Computed values

HfTiNi₂W₂ in Imm2, No. 44; HSE03; density of states within about 0.2 eV of the Fermi level: 0.683 states/eV per atom
FrLi3S2 in P-3m1; BLYP+D4+SOC; lowest optical phonon at the zone centre (negative if imaginary): 38.14 cm⁻¹